First-principles data

crystal & space group & case & method & remark & result & measured \\
\hline
normal spinel Mg2TiO4 & Fd-3m & neutral V_Ti, 28-atom cell, from the pure elements & DFT-LDA & doubtful: it includes the strain energy of another functional's geometry & formation enthalpy 16.69 eV & - \\
Al2GaP3O12 & C2 & - & SevenNet-0 (machine-learned potential) & - & energy relative to the composition-weighted average of GaPO4 and AlPO4 in their P3121 forms 0.438 meV/atom & - \\
Ge2Si & P3m1 & neutral Si_Ge (next to 3 Ge and 1 Si), under +4.5% of biaxial strain in the (0001) plane ({111} on the underlying cubic axes), 24-atom cell, Ge-rich & PET-OMAD-S (machine-learned potential) & - & formation enthalpy -0.09 eV & - \\
α-LiAlO2 & R-3m & (11-20) face, 4.2 Å film & DFT (PBE) & - & computed electronic band gap 2.49 eV & - \\
Ti2SiGe & P2/m & neutral Si_Ti, under +1.5% of biaxial strain in the (001) plane (on the ordered crystal's own axes), 24-atom cell & DFT (PBEsol) & - & average nearest-neighbor outward relaxation at the defect site 0.014 Å; largest displacement of a host atom 0.338 Å & - \\
Ge3Si2C & Cm & - & DFT (PBE) & - & DOS within ~0.4 eV of EF 0.095 states/eV per atom & - \\
TaW2 & Fmmm & (001) surface, 6.8 Å film & DFT (PBEsol) & - & WF 4.96 eV & - \\
WMoS3Se & Cm & - & r2SCAN+D3(BJ) & - & V/N 18.6 A^3/atom & - \\
L12 MnPt3 & Pm-3m & (111) surface, 9.1 Å film & DFT (PBE) & - & WF 5.18 eV & - \\
delafossite PdCoO2 & - & Cu_Co, 1 in 7 & DFT (PBE) & - & unit cell dimension a 2.879 Å; c lattice constant 17.86 Å; average nearest-neighbor distance at the 6-coordinate dopant site 1.993 Å; ΔV/V (per-atom volumes) 1.290 % & - \\
WGe & P213 & P substituting for Ge, 6.25% P & DFT (PBE) & - & DOS within ~0.4 eV of EF 0.613 states/eV per atom & - \\
AuCuSn2 & Imm2 & - & PET-OMat-S (machine-learned potential) & - & lowest q = 0 optical phonon frequency ν_opt (minus sign if imaginary) 39.50 cm^-1 & - \\
CsRbZrF6 & P3m1 & - & PW91 & - & K0 30 GPa & - \\
anhydrite II (CaSO4) & - & (001) face, 3.5 Å film & HSE06 hybrid DFT & - & computed direct gap Eg,dir 7.006 eV & - \\
Pb2Al3GaO8 & P1 & - & SevenNet-l3i5 (machine-learned potential) & - & formation energy -2.29 eV/atom & - \\
Be2MgZn2O5 & Cm & - & LAK & doubtful: it includes the strain energy of another functional's geometry & energy relative to the composition-weighted average of Be2Zn3O5 and Be2Mg3O5 in their Imm2 forms -2.591 meV/atom & - \\
antifluorite Na2Te & - & (110) face, 15.5 Å film & PET-OMat-S (machine-learned potential) & - & γ_surf 0.26 J/m2 & - \\
Na2Cd3S4 & P-43m & - & PET-OMAD-S (machine-learned potential) & - & V/N 24.6 A^3/atom & - \\
TaWMo & Fmm2 & (010) face, 6.9 Å film & PET-OMAD-S (machine-learned potential) & - & γ_surf 3.06 J/m2 & - \\
ZnS & Cm & Li_Zn (site 5 of 5), 1 in 15 & DFT (PBEsol) & - & substitution energy 0.51 eV & - \\
WSe2 & P63/mmc & neutral Se-on-W antisite, under -1.2% of biaxial strain in the (0001) plane, 24-atom cell & PBE+D3(BJ) & doubtful: the moment doesn't fit the electron count, so bands are partly filled on this k-mesh & computed largest spacing between adjacent energy levels near the Fermi level 0.296 eV; computed occupied-unoccupied gap 0.000 eV & undoped WSe2 (P63/mmc): band gap = 1.16 eV (single crystal, indirect, photocurrent spectroscopy) \\
La2GaAlO6 & R-3 & - & MACE-MPA-0 (machine-learned potential) & doubtful: the cell is unstable against strain in DFT & C44 86.88 GPa; Poisson's ratio νH in the Hill approximation 0.282; longitudinal acoustic velocity (polycrystalline average) 6.715 km/s; transverse elastic wave velocity in the polycrystal 3.697 km/s; ΘD (elastic) 541.2 K & - \\
sellaite (MgF2) & - & neutral H_i, 24-atom cell & DFT (PBE) & - & net μ_spin per cell 1 μ_B & - \\
matlockite (PbFCl) & - & neutral V_F, 24-atom cell & HSE06@PBE & doubtful & computed occupied-unoccupied gap 0.682 eV & - \\